DFT results

HSE06 on r²SCAN geometries gives an O atom (neighbours Ga at 1.86 Å (which has 4 O), Ga at 1.86 Å (3 O), In at 2.11 Å (5 O); 2.97 Å from the defect) at interstitial H (charge -1; as H on metal; nearest metals Ga at 1.5 Å and In at 3.3 Å) in amorphous InGaZnO4 with a low mass density of 4.75 g cm⁻³ (remark: such values missed their lab check; a learned potential made the glass; usually not the lowest form at this charge) an oxygen-17 quadrupolar coupling C_Q of 5.15 MHz and an EFG asymmetry parameter η of 0.20.
r²SCAN predicts that the vacancy-H pair (V_{N}–H_{i}) in wurtzite gallium nitride (P63mc) (charge 0, Cs symmetry, atom: the defect's H, with 2 Ga as neighbours) has an ωE (stiffest axis, all other atoms clamped) of 1774 cm⁻¹, a ν̃_E (intermediate-stiffness axis, all other atoms fixed) of 809 cm⁻¹ and an Einstein-oscillator wavenumber ν̃_E for one atom vibrating along its axis of smallest force constant in an otherwise rigid lattice of 747 cm⁻¹.
transition-state theory on r²SCAN+rVV10 with rev-vdW-DF2's prefactor gives a single C adatom on bare tetragonal W2N(001), of the β-Mo2N type (remark: this method missed its lab check on barriers; the adatom is metastable, as it's lower once it enters or rearranges the surface; the slab's magnetism may be an artefact; the surface is metastable, as it has a lower form) a k_hop per path along the easiest direction (T = 25 °C) of 1.4e-08 s⁻¹, a k_hop per path along the easiest direction (T = 100 °C) of 0.00021 s⁻¹, a k_hop per path along the easiest direction (T = 250 °C) of 12 s⁻¹ and a k_hop per path along the easiest direction (T = 400 °C) of 5100 s⁻¹.
r²SCAN predicts that polar o-HfO2 with 6.25% of the cations replaced by Er and 1.56% of the O sites left vacant as compensation (stress-free cell, one SQS of composition Hf30Er2O63, uniform +P to -P reversal, polar ↔ spacer layers) (remark: not checked against measurements; another path to the same state is lower) has an energy barrier to polarisation reversal, ΔEb of 70.4 meV per formula unit.